Calculated properties

r2SCAN ΔSCF predicts that Na on Sn's site next to Y on Sn's site in alpha-SnO [P4/nmm] (charge 0, atom: Na with 4 O at 2.30 to 2.35 Å, part of the defect) (remark: such values missed their lab check, which had only other elements) has a core-level Na 1s binding-energy shift (relative to Na on Sn's site at charge -1) of 0.29 eV, an initial-state part of the Na 1s shift (relative to Na on Sn's site at charge -1) of 0.23 eV and a final-state (screening) part of the Na 1s shift (relative to Na on Sn's site at charge -1) of 0.06 eV.

HSE06-D3(BJ)//r2SCAN+rVV10 with a ωB97M-V cluster correction predicts that the reaction Si3H8(g) → Si2H5* + SiH3* (dissociative adsorption; Si2H5 goes to the Ge atom and SiH3 to the Sn atom) at the two atoms of one dimer (bare Ge and bare Sn) on otherwise H-covered Ge(001)-2×1 (2.56 nm² cell) (remark: not checked against measurements) has an adsorption energy before reaction (negative if bound) of -0.72 eV.

DFT (PBEsol) predicts that a supported Mg_4 cluster on θ-TaN(0001) terminated by a complete NH layer at the next N positions (no reaction with the surface) (remark: the same calculation in r2SCAN+rVV10 missed its lab check; rests on an intact structure that is metastable against reacting with the surface; an idealized termination) has an energy of the heaped or upright form less the flat-lying form of -0.12 eV.

rev-vdW-DF2//r2SCAN+rVV10 gives the ligand transfer F* + HBr → Br* + HF, which hands Br to a top In atom (originally bonded to 3 O and 3 F) on fluorinated bixbyite In2O3(111) with 3.4 F/nm² (lateral cell area of 1.78 nm²) (remark: r2SCAN+rVV10 missed its lab check on barriers; a barrierless path may exist) a transition-state energy (relative to the separated reactants) of 0.23 eV and a reverse barrier (from the adsorbed products) of 1.25 eV.

r2SCAN meta-GGA predicts that the recoil ejection of GeF from the surface of fluorine-modified germanium (100) (starting surface: clean, p(2×2) asymmetric dimers, amount added: 1.6 atoms/nm²) (GeF recoiling as a unit along the outward normal, bound to the surface by 3 Ge–Ge bonds, its Ge initially 1.68 Å below the uppermost atom, 1.28 nm² supercell at 0 K) has a mean length of its Ge-Ge bonds to the surface (before the kick) of 2.48 Å, a Ge-F bond length within the group (before the kick) of 1.77 Å and a total Bader charge of the group (before the kick) of -0.05 e.

r2SCAN+rVV10 on rescaled rev-vdW-DF2 geometries predicts that Mo_Ti in Ti5Si3(0001) (Si/Ti-terminated, site depth 1.1 Å) (remark: the same calculation in rev-vdW-DF2 missed its lab check on pure metals; the slab may have a lower magnetic state) has a substitution energy (Mo taken from solid Mo, Ti returned to solid Ti) of 0.37 eV and a segregation energy (from the like site 3.8 Å deep, negative if this site is favored) of 0.14 eV.

DD-PBE0 on HSE06 geometries gives an Y-on-Al substitution next to a Zn-on-Al substitution (Y_Al–Zn_Al) in alpha-aluminum oxide (charge +1, spin 1, about C1 symmetry, nucleus: O with 4 Al at 1.88 to 2.04 Å, 2.45 Å from the atom with the most spin) an isotropic ¹⁷O hyperfine coupling a of -11.8 MHz, an axial ¹⁷O hyperfine coupling b (A∥ = a + 2b) of -11.3 MHz, a quadrupole coupling eQVzz/h of ¹⁷O of -1.06 MHz and a net spin on the atom (in its Voronoi cell) of 0.127 electrons.

ωB97M-V/C-PCM//B3LYP-D4 with no outer waters gives the ligand substitution [Y(C2H3O2)(H2O)6]²⁺ + C2H3O2⁻ ⇄ [Y(C2H3O2)2(H2O)5]⁺ + H2O in aqueous medium (ligand, in any protonation state: acetate) (remark: the same calculation in ωB97M-V/SMD missed its lab check) a log10 of the binding constant at 25 °C of 15.9.

r2SCAN+rVV10//rev-vdW-DF2 predicts that the reaction Rh(EtCp)(chd)* → Rh(cyclo[C(CHCH3)CHCHCHCH])(chd)* + H* on Rh(211) precovered with 7.9 O per nm² (1.78 nm² cell, chd: 1,3-cyclohexadiene) (remark: the same calculation in rev-vdW-DF2 missed its lab check on clean surfaces' barriers; the layer rearranges into a higher form than its reference, and a lower one may exist; an adsorbate's ring lies on the surface, and has nearly left its metal; the slab's lower magnetic state isn't used) has an activation barrier from the adsorbed reactant of 0.83 eV.

rev-vdW-DF2 predicts that the reaction SiH3CH3* → SiH2CH3* + H* on Si-terminated CoSi2(111) precovered with 5.4 Co per nm² (1.12 nm² cell) (remark: not checked against measurements; an adsorbed state may be short-lived; it may split as it lands) has a reaction energy (each species adsorbed separately) of -0.75 eV.

r2SCAN+rVV10 predicts that the reaction O-H* + BBr3 → O-BBr2* + HBr (first ligand exchange) on hydroxylated m-HfO2(-111) with 2.3 terminal and 2.3 bridging OH per nm² (periodic cell with a 1.31 nm² cross section) has a zero-point correction to the reaction energy (from the separated reactants to the separated products) of -0.13 eV.

HSE06 hybrid DFT gives an adatom of B on free-standing monolayer 2H-MoTe2 (remark: the same atoms are lower as another defect; such sites, shapes and spins missed their lab check) a net spin moment (charge +1) of 0.0 μB, a distance from the B atom to its nearest neighbour, Mo (charge +1) of 2.08 Å, a height of the B atom above the sheet's outer atomic plane (charge +1) of 0.23 Å, a Bader charge of the B atom (charge +1) of -0.28 e, a net spin moment (charge 0) of 1 μB and a distance from the B atom to its nearest neighbour, Mo (charge 0) of 2.10 Å.

DD-r2SCAN predicts that a Cr-on-Cd substitution (Cr_Cd) in cadmium telluride (total spin moment of 4 μB in the 0 charge state and 5 μB in the -1 charge state) (remark: such values missed their lab check) has a relaxation energy (charge 0, from the geometry of charge -1) of 0.16 eV, a Huang Rhys factor (charge 0, from the geometry of charge -1) of 19, an effective phonon energy (charge 0, along the 0/-1 configuration coordinate) of 7 meV, a relaxation energy (charge -1, from the geometry of charge 0) of 0.18 eV, a Huang Rhys factor (charge -1, from the geometry of charge 0) of 21 and an effective phonon energy (charge -1, along the 0/-1 configuration coordinate) of 7 meV.

transition-state theory on RPBE with r2SCAN+rVV10's prefactor predicts that a Cr monomer on Au(100) (remark: the same calculation in r2SCAN+rVV10 missed its lab check on barriers; the prefactor is assumed, and may be tenfold off; only a scale, as the barrier is under 3 kT) has a rate per path of exchange with a surface atom (400 °C) of 3e+11 s⁻¹.

rev-vdW-DF2 gives the band of the antisymmetric Si-C stretch of CH3 bonded to Ru and Si (one mode per cell) at the reacting site after the step SiHMe3 → SiMe3* + H* on clean Ru(0001) (lateral cell size 1.0 nm²) (remark: not checked against measurements; the product may have lower forms) an infrared intensity (per cell, field normal to the surface) of 0.0 km/mol.

spin-polarized r2SCAN+rVV10 on geometries relaxed without spin predicts that a RuAl(001)/KNbO3(001)/RuAl(001) capacitor (P4mm film, Ru-terminated electrodes) under short-circuit boundary conditions (16 cation planes thick, ending in NbO2 below and KO above, CsCl-type RuAl strained to fit the film, abrupt single-domain model, at the bottom electrode) (remark: the same calculation in r2SCAN+rVV10 missed its lab check; the electrode is strained by up to 5.8%; sensitive to the k-mesh; carriers spilled into the film in r2SCAN+rVV10, so barriers and fields reflect a pinned band edge, not the interface; includes any change in the interface's bonding) has a change in the electron barrier on polarization switching (pointing away from the electrode minus toward it) of 0.81 eV.

r2SCAN meta-GGA predicts that an In atom (bonded to 6 O; 3.60 Å from the defect) at an O vacancy holding one H (charge -1; as H on metal; the missing O was bonded to 3 In; nearest metals In at 1.4 Å, In at 2.2 Å, In at 2.6 Å, In at 3.6 Å and Ga at 3.8 Å) in In-Ga-Zn oxide (amorphous, 4:1:1 metal atomic ratio) (remark: such values missed their lab check, which had only other elements; a learned potential made the glass; metals trap two of the electrons, and in HSE06 such forms are almost never as stable as charge +1; includes a lasting rearrangement of the glass) has a quadrupole coupling C_Q of ¹¹⁵In of 197 MHz and a field-gradient asymmetry η of 0.72.

optB88-vdW//rev-vdW-DF2 predicts that the reaction MoHCp(CO)3* → MoH(CO)3* + (Cp)* on Mo(110) precovered with 9.1 NH per nm² (simulation cell of 1.75 nm² in the surface plane) (remark: the same calculation in rev-vdW-DF2 missed its lab check on clean surfaces' barriers; an adsorbed state may be short-lived; it may split as it lands; the layer has a lower arrangement that the search missed; the barrier may be far too high, as the path may not begin at the reactant's lowest pose; only an estimate, as no saddle converged) has an activation barrier from the adsorbed reactant of 3.05 eV.

ωB97M-V/SMD//B3LYP-D4 gives the aqueous cleavage of the Si-H bond of Si-H on the dimer of a nine-atom cage cut from Si(100) and capped with H (a cluster model of silicon) by NH2O⁻ (3 additional explicit water molecules, 1 M etchant, associative mechanism) (remark: this method missed its lab check) an electronic energy of the reactant complex relative to the separated reactants of -30.6 kJ/mol, an electronic energy of the first transition state relative to the separated reactants (Si-O forms) of -38.3 kJ/mol, an electronic energy of the intermediate relative to the separated reactants (adduct) of -57.9 kJ/mol, an electronic energy of the second transition state relative to the separated reactants (Si-H breaks and H transfer) of 38.0 kJ/mol and an electronic energy of the product complex relative to the separated reactants of -89.3 kJ/mol.

optB88-vdW//rev-vdW-DF2 predicts that Al(CH3)3* ⟶ Al(CH3)2* + CH3* on Al/Co-terminated CoAl(110) with a PF3 areal density of 3.3 per nm² (simulation cell of 0.91 nm² in the surface plane) (remark: this method puts whole depositions too far uphill; it may split as it lands; an adsorbed state may be short-lived) has a reaction energy (each species adsorbed separately) of -1.03 eV.

r2SCAN+rVV10 on rev-vdW-DF2 geometries predicts that an ordered monolayer of the phosphonic acid C4H11O3P (R-PO(OH)2 → RPO3* + H2, R = butyl) on bare Cu(111) (remark: not checked against measurements; a small difference, which magnifies errors; at one density or more, the molecules pull a cation off the surface, and may etch it) has a reaction energy per added molecule (on going from 4.55 to 5.21 per nm², negative if favourable) of -0.1 eV.

r2SCAN on HSE06 geometries gives a Rh-on-Ti substitution (Rh_Ti) in rutile (titanium dioxide) (charge 0, spin 1/2, about C2h symmetry, nucleus: Ti with 6 O at 1.92 to 1.99 Å, 3.58 Å from the atom with the most spin, mean of 4 alike) (remark: not checked against measurements) a quadrupole coupling eQVzz/h of ⁴⁷Ti of -17.0 MHz.

HSE06 + one-dimensional multiphonon theory gives an Ag-on-Sn substitution (Ag_Sn) in rutile tin dioxide [#136] (total spin moment of 1 μB in the 0 charge state and 2 μB in the -1 charge state) (remark: from an extrapolated curve; other routes probably dominate; such values missed their lab check badly, and real capture can be far faster) a direct multiphonon capture cross-section at 300 K (hole capture at charge -1) of 1.2e-19 cm², a direct multiphonon capture cross-section at 150 K (hole capture at charge -1) of 1.5e-19 cm², a direct multiphonon capture cross-section at 450 K (hole capture at charge -1) of 1.4e-19 cm², a direct multiphonon capture coefficient at 300 K (hole capture at charge -1) of 1.2e-12 cm³/s and an activation energy of the capture cross-section near 300 K (hole capture at charge -1) of 0.00 eV.

r2SCAN+rVV10//rev-vdW-DF2 predicts that Cl loss from WCl6* to give WCl5* and Cl* on the Si-terminated (112) facet of tetragonal-phase WSi2 already covered by 6.4 Cl adatoms per nm² (simulation cell of 1.24 nm² in the surface plane) (remark: the same calculation in rev-vdW-DF2 missed its lab check on clean surfaces' barriers; the surface itself rearranges; it may split as it lands; a ligand has nearly left the adsorbed molecule; the layer has a lower arrangement that the search missed; the barrier may be too high, as the path starts above the reactants' lowest state; the layer rearranges into a higher form than its reference, and a lower one may exist; may include a further rebuilding of the surface) has an activation barrier from the adsorbed reactant of 0.25 eV.